First-principles data

With HSEsol, we obtain for the (100) face of As2CaO8V (C2/m, monoclinic) (8.0 Å thick film) a calculated electronic band gap of 1.83 eV.

With PBEsol+SOC, we obtain for the (0001) face of O3ScV (R-3, rhombohedral) (9.3 Å thick film) a calculated electronic band gap of 0.00 eV.

Calculations on AgAuHgO4 (P-1, triclinic) with HSE12 yield a calculated electronic band gap of 2.19 eV.

With r2SCAN+rVV10, we obtain for the (11-20) face of Al3GaN2P2 (P3m1, trigonal) (7.0 Å thick film) a calculated electronic band gap of 1.80 eV.

With PBEsol0, we obtain for K2MgS3SeZr (Pm, monoclinic) a calculated electronic band gap of 2.46 eV.

With HSE06 hybrid DFT, we obtain for PtSrZn (Pnma, orthorhombic) a calculated electronic band gap of 0.00 eV.

Calculations on HgPb5Se6 (C2/m, monoclinic) with vdW-DF-C09 yield a calculated electronic band gap of 0.40 eV.

Calculations on O4S3SeTe4 (Cm, monoclinic) with SCAN0 yield a calculated electronic band gap of 3.14 eV.

Calculations on the (110) face of Ag2ScY3 (P4/mmm, tetragonal) (10.1 Å thick film) with rMS-RPBEl yield a calculated electronic band gap of 0.00 eV.

Calculations on Al2As3Ga8N4P3 (Pm, monoclinic) with vdW-DF-C09 yield a calculated electronic band gap of 0.00 eV.

With HSE12, we obtain for As3BiS6 (P2_1/m, monoclinic) a calculated electronic band gap of 1.62 eV.

With mTASK, we obtain for a film, in (100) orientation, of AlAsB2P2 (roughly 9 angstroms thick, using the ordered phase's crystallographic axes, outermost arsenic atoms replaced by nitrogen) a calculated electronic band gap of 0.00 eV.

With r2SCAN meta-GGA, we obtain for the (101) face of GaNb4Sb2 (I4/mcm, tetragonal) (8.9 Å thick film) a calculated electronic band gap of 0.00 eV.

With r2SCAN-L, we obtain for the (100) surface of Pb4CdTe5 (C2/m) (11.6 Å film) a calculated electronic band gap of 0.62 eV.

Calculations on the (001) face of calcium peroxide (Immm, orthorhombic) (6.8 Å thick film) with optB88-vdW yield a calculated electronic band gap of 1.35 eV.

With HISS, we obtain for CdPb5S6 (C2/m, monoclinic) a calculated electronic band gap of 1.52 eV.

Calculations on the (010) surface of TlHfS2F (P21/m) (12.7 Å film) with TM yield a calculated electronic band gap of 1.43 eV.

With optPBE-vdW, we obtain for CuLaNiSi2 (P4/nmm, tetragonal) a calculated electronic band gap of 0.00 eV.

With r2SCAN meta-GGA, we obtain for C2HfSc3Sn2 (P3m1, trigonal) a calculated electronic band gap of 0.00 eV.

Calculations on As2Ba2Mn2N (C2/m, monoclinic) with HSE06 hybrid DFT yield a calculated electronic band gap of 0.00 eV.

Calculations on a film, in (110) orientation, of Pt4Ta3 (approx. thickness 7 Å, Ti instead of the outermost Ta) with HSE06 hybrid DFT yield a calculated electronic band gap of 0.00 eV.

With HSE06 hybrid DFT, we obtain for the (101) face of Ge3Mo4V (I4/mcm, tetragonal) (4.3 Å thick film) a calculated electronic band gap of 0.00 eV.

With r2SCAN meta-GGA, we obtain for the (010) face of AgLaSSrTe2 (Cmcm, orthorhombic) (21.6 Å thick film) a calculated electronic band gap of 1.53 eV.

With RS-DDH, we obtain for Cs2Rb2K4Pd3PtTe8 (P1) a calculated electronic band gap of 1.32 eV.